First-principles data

Formula, Case, Theory, Remark, "Core-level W 4f7/2 binding energy (from the Fermi level, calibrated to one measured line) [eV]", Core-level W 4f7/2 binding-energy shift (relative to the substrate's own line) [eV], Initial-state part of the W 4f7/2 shift (relative to the substrate's own line) [eV], Final-state (screening) part of the W 4f7/2 shift (relative to the substrate's own line) [eV]
uncovered (110) face of tungsten, "surface W atom (bonded to 10 W, and to P of the adsorbate; level with the adsorbate-free surface's top heavy atom; one of 2 alike) beside reacted PH3 (split into HP (on W) and 2 × H (on W)), adsorbed at a surface density of 0.88 × 10¹⁴ per cm²", r2SCAN ΔSCF on r2SCAN+rVV10 geometries, "its lab check passed, but had no case like this; other products may be lower", 31.14, -0.25, -0.14, -0.11